Simulation summary

PET-OMat-S (machine-learned potential) run on Y2NiAs2 (P63/mmc), Er substituting for Y, 1 in 12 finished: substitution energy = 0.10 eV